When a surface O atom (bonded to Si, and to Sb of the adsorbate; 0.4 Å below the adsorbate-free surface's top heavy atom) beside the adsorbed product of the step O-Sb(OEt)2* + Sb(SiMe3)3 → O-Sb(OEt)(Sb(SiMe3)2)* + SiMe3(OEt) (earlier: Sb(OEt)3 binds at O-H and loses OEt as EtOH) on (101) face of alpha-cristobalite SiO2 carrying 4.9 hydroxyls per square nanometre as single silanols (coverage 0.61 per nm²) is calculated with r²SCAN ΔSCF on r²SCAN+rVV10 geometries (remark: its lab check passed, but had no case like this; the product may have lower forms), the O 1s initial-state shift vs. the substrate line is -0.32 eV. We ran r²SCAN ΔSCF on r²SCAN+rVV10 geometries on an O atom (in C2F3O2; bonded to C; accepting an H bond from O) of reacted CF3COOH (split into C2F3O2 (on Cu) and H (on O)) on bare Cu2O(111) (coverage 0.81 per nm²) (remark: its lab check passed, but had no case like this; another termination may be more stable; the surface is metastable, as it has a lower form; includes a rearrangement of the slab; other products may be lower) and found that its O 1s initial-state shift vs. the substrate line is -0.58 eV. We ran r²SCAN ΔSCF on r²SCAN+rVV10 geometries on a surface O atom (bonded to H and 3 La; donating an H bond to S; 0.7 Å below the adsorbate-free surface's top heavy atom) beside reacted H2S (split into SH (on La) and H (on O)) on hydroxylated hexagonal La2O3(0001) (10.0 OH/nm²) (coverage 0.83 per nm²) (remark: its lab check passed, but had no case like this; one of several forms of this termination; the surface is metastable, as it has a lower form; the substrate's O line converged slowly; other products may be lower) and found that its O 1s initial-state shift vs. the substrate line is 0.90 eV.